Q: What does transition-state theory on RPBE//r2SCAN+rVV10 give for the reaction Ge-H* + SiH2Cl2 → Ge-Cl* + SiH3Cl (ligand's swap with surface hydrogen) on Ge(100) (2×1) surface with two H per dimer, one on each dimer atom (1.28 nm² surface cell) (remark: not checked against measurements)?
A: The log10 of the rate of crossing the barrier in s⁻¹ (from the gas at 1 Torr, per free site, 100 °C) is -22.1, the log10 of the rate of crossing the barrier in s⁻¹ (from the gas at 1 Torr, per free site, 200 °C) is -17.1, the log10 of the rate of crossing the barrier in s⁻¹ (from the gas at 1 Torr, per free site, 300 °C) is -13.8 and the log10 of the rate of crossing the barrier in s⁻¹ (from the gas at 1 Torr, per free site, 400 °C) is -11.4.

Q: What does transition-state theory on ωB97M-V//r2SCAN+rVV10 give for the reaction H(g) + NH2* → NH* + H2(g) (abstraction by a radical) at a surface C atom on otherwise H-saturated diamond(001)-2×1 slab (co-adsorbed H on an adjacent C, slab supercell with 1.01 nm² surface area per side) (remark: r2SCAN+rVV10 missed its lab check on barriers)?
A: The log10 of the rate of crossing the barrier in s⁻¹ (from the gas at 1 Torr, per free site, 700 °C) is 3.2, the log10 of the rate of crossing the barrier in s⁻¹ (from the gas at 1 Torr, per free site, 900 °C) is 3.6 and the log10 of the rate of crossing the barrier in s⁻¹ (from the gas at 1 Torr, per free site, 1100 °C) is 3.9.

Task: estimate the transition-state theory on ωB97M-V//r2SCAN+rVV10 result for the ligand transfer F* + SiCl2(CH3)2 → Cl* + SiFCl(CH3)2, which hands Cl to a top Si atom (originally bonded to 3 N and 1 F) on β-phase Si₃N₄(0001) with surface densities of 6.0 nm⁻² for fluorine and 6.0 nm⁻² for NH (1.50 nm² surface cell) (remark: r2SCAN+rVV10 missed its lab check on barriers).
Answer: log10 of the rate of crossing the barrier in s⁻¹ (from the gas at 1 Torr, per free site, 150 °C) -21.4, log10 of the rate of crossing the barrier in s⁻¹ (from the gas at 1 Torr, per free site, 250 °C) -17.3, log10 of the rate of crossing the barrier in s⁻¹ (from the gas at 1 Torr, per free site, 350 °C) -14.5, log10 of the rate constant of crossing the barrier in s⁻¹ (from the adsorbed state, 150 °C) -14.4, log10 of the rate constant of crossing the barrier in s⁻¹ (from the adsorbed state, 250 °C) -9.5 and log10 of the rate constant of crossing the barrier in s⁻¹ (from the adsorbed state, 350 °C) -6.2

Q: What does transition-state theory on HSE06-D3(BJ)//r2SCAN+rVV10 with a ωB97M-V cluster correction give for the reaction OH* + AcOH → OAc* + H2O (surface group's replacement) on (101) surface of α-cristobalite SiO₂ with 4.9 Q³ silanols per nm² (1.63 nm² supercell) (remark: not checked against measurements)?
A: The log10 of the rate of crossing the barrier in s⁻¹ (from the gas at 1 Torr, per free site, 100 °C) is -4.0, the log10 of the rate of crossing the barrier in s⁻¹ (from the gas at 1 Torr, per free site, 200 °C) is -3.1, the log10 of the rate of crossing the barrier in s⁻¹ (from the gas at 1 Torr, per free site, 300 °C) is -2.5, the log10 of the rate of crossing the barrier in s⁻¹ (from the gas at 1 Torr, per free site, 400 °C) is -2.0, the log10 of the rate constant of crossing the barrier in s⁻¹ (from the adsorbed state, 100 °C) is -3.8 and the log10 of the rate constant of crossing the barrier in s⁻¹ (from the adsorbed state, 200 °C) is -0.4.

Q: What does transition-state theory on RPBE//r2SCAN+rVV10 give for the etch step *PH + HCl(g) → Cl (on 1 In) + *PH-H (HCl splitting its H-Cl bond; once the site has reacted with 1 HCl) on InP(110) (clean surface) (1.47 nm² surface cell) (remark: not checked against measurements; a barrierless path may exist)?
A: The log10 of the rate of crossing the barrier in s⁻¹ (from the gas at 1 Torr, per free site, 250 °C) is -1.0, the log10 of the rate of crossing the barrier in s⁻¹ (from the gas at 1 Torr, per free site, 600 °C) is 0.7, the log10 of the rate constant of crossing the barrier in s⁻¹ (from the adsorbed state, 25 °C) is 0.5, the log10 of the rate constant of crossing the barrier in s⁻¹ (from the adsorbed state, 250 °C) is 6.0 and the log10 of the rate constant of crossing the barrier in s⁻¹ (from the adsorbed state, 600 °C) is 8.9.

Task: estimate the transition-state theory on rev-vdW-DF2//r2SCAN+rVV10 result for the reaction CH3Cl(g) → CH3* + Cl* (dissociative adsorption) at two neighbouring atoms of a step's edge (bare C and bare C) on otherwise hydrogen-terminated 4H-SiC(0001) surface with steps one bilayer high (2.62 nm² surface cell) (remark: r2SCAN+rVV10 missed its lab check on barriers; a higher saddle may lie on the way; a spin crossing wasn't calculated).
Answer: log10 of the rate of crossing the barrier in s⁻¹ (from the gas at 1 Torr, per free site, 1100 °C) 0.0, log10 of the rate of crossing the barrier in s⁻¹ (from the gas at 1 Torr, per free site, 1350 °C) 0.5 and log10 of the rate of crossing the barrier in s⁻¹ (from the gas at 1 Torr, per free site, 1600 °C) 1.0

Task: estimate the transition-state theory on HSE06-D3(BJ)//r2SCAN+rVV10 with a ωB97M-V cluster correction result for the etch step (*Ge)2(*SiH)Ge• + C2F6(g) → (*Ge)2(*SiH)GeF + CF3(CF2)(g) (the dangling bond taking F from C2F6) on H-terminated Si₀.₅Ge₀.₅(100)-(2×1) with one H per dimer atom (1.22 nm² surface cell) (remark: r2SCAN+rVV10 missed its lab check on barriers; one random arrangement of the alloy; semilocal DFT tends to lower or remove radicals' barriers).
Answer: log10 of the rate of crossing the barrier in s⁻¹ (from the gas at 1 Torr, per free site, 25 °C) -23.7, log10 of the rate of crossing the barrier in s⁻¹ (from the gas at 1 Torr, per free site, 250 °C) -12.4, log10 of the rate of crossing the barrier in s⁻¹ (from the gas at 1 Torr, per free site, 600 °C) -6.1, log10 of the rate constant of crossing the barrier in s⁻¹ (from the adsorbed state, 25 °C) -15.3 and log10 of the rate constant of crossing the barrier in s⁻¹ (from the adsorbed state, 250 °C) -3.1

Task: estimate the transition-state theory on HSE06-D3(BJ)//r2SCAN+rVV10 with a CCSD(T) cluster correction result for the etch step (*Si)2(*SiBr)SiBr + H(g) → (*Si)(*SiBr)SiHBr + *Si• (H• breaking the Si-Si back bond) on silicon (100)-(2×1) with a single bromine on each dimer atom (1.18 nm² surface cell) (remark: this method missed its lab check on barriers; semilocal DFT tends to lower or remove radicals' barriers; the saddle may be that of another motion).
Answer: log10 of the rate of crossing the barrier in s⁻¹ (from the gas at 1 Torr, per free site, 25 °C) 4.1, log10 of the rate of crossing the barrier in s⁻¹ (from the gas at 1 Torr, per free site, 250 °C) 4.6 and log10 of the rate of crossing the barrier in s⁻¹ (from the gas at 1 Torr, per free site, 600 °C) 4.9

Q: What does transition-state theory on HSE06-D3(BJ)//r2SCAN+rVV10 give for the reaction OH* + H2S → SH* + H2O (surface group's replacement) on hydroxylated β-Ga₂O₃ substrate, (010) face, OH site density 5.8 nm^-2 (terminal) and 5.8 nm^-2 (bridging) (1.37 nm² surface cell) (remark: not checked against measurements; the barrier may be largely the molecule's release from another site)?
A: The log10 of the rate of crossing the barrier in s⁻¹ (from the gas at 1 Torr, per free site, 100 °C) is 4.7, the log10 of the rate of crossing the barrier in s⁻¹ (from the gas at 1 Torr, per free site, 200 °C) is 4.1, the log10 of the rate of crossing the barrier in s⁻¹ (from the gas at 1 Torr, per free site, 300 °C) is 3.8, the log10 of the rate of crossing the barrier in s⁻¹ (from the gas at 1 Torr, per free site, 400 °C) is 3.5, the log10 of the rate constant of crossing the barrier in s⁻¹ (from the adsorbed state, 100 °C) is 8.6 and the log10 of the rate constant of crossing the barrier in s⁻¹ (from the adsorbed state, 200 °C) is 9.5.

Q: What does transition-state theory on RPBE//r2SCAN+rVV10 give for the reaction SiH2Cl2(g) → SiHCl2* + H* (dissociative adsorption; SiHCl2 goes to the Ge atom and H to the Ga atom) at the two atoms of one dimer (bare Ge and bare Ga) on clean Ge(001)-2×1 (2.56 nm² cell) (remark: r2SCAN+rVV10 missed its lab check on barriers; a lower path may exist)?
A: The log10 of the rate of crossing the barrier in s⁻¹ (from the gas at 1 Torr, per free site, 300 °C) is -6.7, the log10 of the rate of crossing the barrier in s⁻¹ (from the gas at 1 Torr, per free site, 400 °C) is -5.5 and the log10 of the rate of crossing the barrier in s⁻¹ (from the gas at 1 Torr, per free site, 500 °C) is -4.6.

Task: estimate the transition-state theory on r2SCAN+rVV10 result for the reaction SiH3CH3(g) → SiH2CH3* + H* (dissociative adsorption; SiH2CH3 goes to the Ge atom and H to the Sn atom) at the two atoms of one dimer (bare Ge and bare Sn) on otherwise hydrogen-covered germanium (001)-(2×1) surface (2.56 nm² surface cell) (remark: this method missed its lab check on barriers).
Answer: log10 of the rate of crossing the barrier in s⁻¹ (from the gas at 1 Torr, per free site, 300 °C) -2.3, log10 of the rate of crossing the barrier in s⁻¹ (from the gas at 1 Torr, per free site, 400 °C) -1.7, log10 of the rate of crossing the barrier in s⁻¹ (from the gas at 1 Torr, per free site, 500 °C) -1.1, log10 of the rate constant of crossing the barrier in s⁻¹ (from the adsorbed state, 300 °C) 4.3, log10 of the rate constant of crossing the barrier in s⁻¹ (from the adsorbed state, 400 °C) 5.5 and log10 of the rate constant of crossing the barrier in s⁻¹ (from the adsorbed state, 500 °C) 6.4

Q: What does transition-state theory on ωB97M-V//r2SCAN+rVV10 give for the reaction AsH3(g) + Cl* → AsH2* + HCl(g) (exchange with a surface group; the molecule's H atom bonds to the surface group's Cl atom, and the rest of the molecule stays on the surface) at a surface In atom on InSb (110) surface, otherwise clean (co-adsorbed H on an adjacent Sb, slab supercell with 1.80 nm² surface area per side) (remark: not checked against measurements; a higher saddle may lie on the way; the barrier may be largely the molecule's release from another site)?
A: The log10 of the rate of crossing the barrier in s⁻¹ (from the gas at 1 Torr, per free site, 300 °C) is -10.4, the log10 of the rate of crossing the barrier in s⁻¹ (from the gas at 1 Torr, per free site, 400 °C) is -8.4, the log10 of the rate of crossing the barrier in s⁻¹ (from the gas at 1 Torr, per free site, 500 °C) is -6.9, the log10 of the rate constant of crossing the barrier in s⁻¹ (from the adsorbed state, 300 °C) is -6.0, the log10 of the rate constant of crossing the barrier in s⁻¹ (from the adsorbed state, 400 °C) is -3.2 and the log10 of the rate constant of crossing the barrier in s⁻¹ (from the adsorbed state, 500 °C) is -1.1.

Task: estimate the transition-state theory on HSE06-D3(BJ)//r2SCAN+rVV10 result for the etch step *HfF + HF(g) → *HfF-F + H (on 1 O), where F is shared with Hf (HF splitting its H-F bond; once the site has reacted with 1 HF) on amorphous HfO₂ at zero adsorbate coverage (1.19 nm² surface cell) (remark: not checked against measurements; one patch of a glass that a learned potential made).
Answer: log10 of the rate of crossing the barrier in s⁻¹ (from the gas at 1 Torr, per free site, 25 °C) 4.5, log10 of the rate of crossing the barrier in s⁻¹ (from the gas at 1 Torr, per free site, 250 °C) 3.6, log10 of the rate of crossing the barrier in s⁻¹ (from the gas at 1 Torr, per free site, 600 °C) 3.2, log10 of the rate constant of crossing the barrier in s⁻¹ (from the adsorbed state, 25 °C) 6.1, log10 of the rate constant of crossing the barrier in s⁻¹ (from the adsorbed state, 250 °C) 8.6 and log10 of the rate constant of crossing the barrier in s⁻¹ (from the adsorbed state, 600 °C) 9.9

Q: What does transition-state theory on rev-vdW-DF2//r2SCAN+rVV10 give for the reaction Si2H6(g) → SiH3* + SiH3* (dissociative adsorption; SiH3 goes to the Ga atom and SiH3 to the As atom) at two top atoms that face each other across a trough (bare Ga and bare As) on clean GaAs (110) (1.35 nm² surface cell) (remark: r2SCAN+rVV10 missed its lab check on barriers)?
A: The log10 of the rate of crossing the barrier in s⁻¹ (from the gas at 1 Torr, per free site, 400 °C) is -6.9, the log10 of the rate of crossing the barrier in s⁻¹ (from the gas at 1 Torr, per free site, 550 °C) is -5.4, the log10 of the rate of crossing the barrier in s⁻¹ (from the gas at 1 Torr, per free site, 700 °C) is -4.2, the log10 of the rate constant of crossing the barrier in s⁻¹ (from the adsorbed state, 400 °C) is 0.5, the log10 of the rate constant of crossing the barrier in s⁻¹ (from the adsorbed state, 550 °C) is 2.6 and the log10 of the rate constant of crossing the barrier in s⁻¹ (from the adsorbed state, 700 °C) is 4.1.

Q: What does transition-state theory on RPBE//r2SCAN+rVV10 give for the reaction O-InMe2* + H2O → O-InMe(OH)* + CH4 (co-reactant's ligand exchange; following O-H* + InMe3 → O-InMe2* + CH4; the grafted In is bonded to one O and one OH of the surface) on hydroxylated Al₂O₃(0001) of the α phase, with 15.3 bridging OH groups per nm² (1.37 nm² supercell) (remark: r2SCAN+rVV10 missed its lab check on barriers)?
A: The log10 of the rate of crossing the barrier in s⁻¹ (from the gas at 1 Torr, per free site, 100 °C) is -6.2, the log10 of the rate of crossing the barrier in s⁻¹ (from the gas at 1 Torr, per free site, 200 °C) is -4.3, the log10 of the rate of crossing the barrier in s⁻¹ (from the gas at 1 Torr, per free site, 300 °C) is -3.1, the log10 of the rate of crossing the barrier in s⁻¹ (from the gas at 1 Torr, per free site, 400 °C) is -2.1, the log10 of the rate constant of crossing the barrier in s⁻¹ (from the adsorbed state, 100 °C) is 1.4 and the log10 of the rate constant of crossing the barrier in s⁻¹ (from the adsorbed state, 200 °C) is 3.9.

Task: estimate the transition-state theory on RPBE//r2SCAN+rVV10 result for the ligand transfer F* + Ga(CH3)3 → CH3* + GaF(CH3)2, which hands CH3 to a top Hf atom (originally bonded to 6 F) on (100)-oriented HfF₄ surface (1.52 nm² surface cell) (remark: r2SCAN+rVV10 missed its lab check on barriers; a lower path may exist; the products lie above the transition state).
Answer: log10 of the rate of crossing the barrier in s⁻¹ (from the gas at 1 Torr, per free site, 250 °C) -5.8 and log10 of the rate of crossing the barrier in s⁻¹ (from the gas at 1 Torr, per free site, 350 °C) -5.0

Task: estimate the transition-state theory on RPBE//r2SCAN+rVV10 result for the etch step (*N)(*O)2Si(OH) + H2O(g) → (*O)2Si(OH)2 + *NH (H2O breaking the Si-N back bond, with a neighbouring group of the surface as the proton's relay) on amorphous Si₂N₂O surface bearing 1.7 NH₂ groups, 3.4 OH groups and 3.4 NH groups per square nanometer (Si center with bond distances of 1.62, 1.63 and 1.63 Å to O and 1.71 Å to N before reaction, 1.71 Å bond cleaved, 1.18 nm² simulation cell) (remark: r2SCAN+rVV10 missed its lab check on barriers; a higher saddle may lie on the way; a lower path may exist; its edge-sharing tetrahedra may be unusually reactive; one patch of a glass that a learned potential made; one site of one small amorphous model; the surface is metastable, as it has a lower form).
Answer: log10 of the rate of crossing the barrier in s⁻¹ (from the gas at 1 Torr, per free site, 250 °C) -7.0, log10 of the rate of crossing the barrier in s⁻¹ (from the gas at 1 Torr, per free site, 600 °C) -3.8, log10 of the rate constant of crossing the barrier in s⁻¹ (from the adsorbed state, 25 °C) -7.6, log10 of the rate constant of crossing the barrier in s⁻¹ (from the adsorbed state, 250 °C) 0.9 and log10 of the rate constant of crossing the barrier in s⁻¹ (from the adsorbed state, 600 °C) 5.4